Q: What does transition-state theory on ωB97M-V//r²SCAN+rVV10 give for the reaction Ru(dmbd)(CO)3 → Ru(dmbd)(CO)2* + CO (Ru(dmbd)(CO)3 = tricarbonyl(2,3-dimethylbutadiene)ruthenium) at a full inhibitor layer of (dimethylamino)trimethylsilane (bound by SiMe3(NMe2) + H* → SiC3H9* + C2H7N; 2.8 per nm²), less one molecule per cell, on a-SiO2 (4.1 OH/nm²) (10 Pa gas pressure, 1.45 nm² cell) (remark: not checked against measurements; a spectator ligand has slipped on or left its metal; from a constrained structure, not a true saddle; one patch of a glass that a learned potential made; the constraint may raise the top; the slab has a lower form; the true top may be higher; with estimated vibrations)?
A: The log₁₀ of the net reaction rate per surface site (s⁻¹) at 150 °C, side reactions ignored is -27.9, the log₁₀ of the net reaction rate per surface site (s⁻¹) at 250 °C, side reactions ignored is -23.2 and the log₁₀ of the net reaction rate per surface site (s⁻¹) at 350 °C, side reactions ignored is -20.0.